DFT results

At the DFT (LDA) level, W2P (P4/nmm) shows a G-modulus of 159 GPa and an elastic modulus of 400 GPa.